Calculated properties

Mg<sub>4</sub>CdS<sub>5</sub> [I-4m2, tetragonal], (100)-oriented surface, t<sub>film</sub> = 6.0 Å
functional: PET-OMAD-S (machine-learned potential)
surface energy: 0.60 J m-2

orthorhombic LiInSe<sub>2</sub>, (010)-oriented surface, t<sub>film</sub> = 12.6 Å
functional: PET-OMAD-S (machine-learned potential)
surface energy: 0.40 J m-2

Ga4AlAs4Sb [Cm], (010) surface, 8.2 Å film
functional: r²SCAN
remark: doubtful: it includes the strain energy of another functional's geometry
surface energy: 0.69 J m-2

InAl<sub>3</sub>As<sub>4</sub> [Cm, monoclinic], (010)-oriented surface, t<sub>film</sub> = 10.2 Å
functional: PBEsol+D3(BJ)
remark: doubtful: it includes the strain energy of another functional's geometry
surface energy: 0.98 J m-2

Mg2CdZnO4 [R3m], (11-20) surface, 6.2 Å film
functional: PBE+D3(BJ)
remark: doubtful: it includes the strain energy of another functional's geometry
surface energy: 2.01 J m-2

TiMo<sub>2</sub> [Fmmm, orthorhombic], (001)-oriented surface, t<sub>film</sub> = 19.7 Å
functional: GGA-PBEsol
surface energy: 2.87 J m-2

ε-Au<sub>3</sub>In, (100)-oriented surface, t<sub>film</sub> = 7.0 Å
functional: PET-OMat-S (machine-learned potential)
surface energy: 0.54 J m-2

delafossite PdCoO<sub>2</sub>, (11-20)-oriented surface, t<sub>film</sub> = 8.6 Å
functional: PBEsol+U
remark: doubtful: it includes the strain energy of another functional's geometry
surface energy: 1.82 J m-2

zinc-blende InSb, (110)-oriented surface, t<sub>film</sub> = 14.1 Å
functional: GGA-PBE
surface energy: 0.35 J m-2

IrPtSi<sub>2</sub> [P2<sub>1</sub>/m, monoclinic], (010)-oriented surface, t<sub>film</sub> = 7.1 Å
functional: GGA-PBEsol
surface energy: 2.18 J m-2

In<sub>3</sub>PAsSb [Imm2, orthorhombic], (100)-oriented surface, t<sub>film</sub> = 6.5 Å
functional: GGA-PBE
remark: doubtful: it includes the strain energy of another functional's geometry
surface energy: 0.45 J m-2

Ni<sub>2</sub>InBi [Pmn2<sub>1</sub>, orthorhombic], (100)-oriented surface, t<sub>film</sub> = 6.1 Å
functional: vdW-DF-cx
remark: doubtful: it includes the strain energy of another functional's geometry
surface energy: 1.33 J m-2

Ga2AlAs3 [Imm2], (010) surface, 6.0 Å film
functional: PBE+D3
remark: doubtful: it includes the strain energy of another functional's geometry
surface energy: 0.79 J m-2

fcc Ni, (001)-oriented surface, t<sub>film</sub> = 8.8 Å
functional: EAM (force field)
surface energy: 1.87 J m-2
measured: Ni (Fm-3m): mean surface energy 2.28 J/m²

WMnAs [P4/nmm, tetragonal], (100)-oriented surface, t<sub>film</sub> = 9.4 Å
functional: MACE-MPA-0 (machine-learned potential)
surface energy: 1.37 J m-2

L12 Pd<sub>3</sub>Sn [Pm-3m, cubic], (111)-oriented surface, t<sub>film</sub> = 9.2 Å
functional: CHGNet 0.3.0 (machine-learned potential)
surface energy: 0.64 J m-2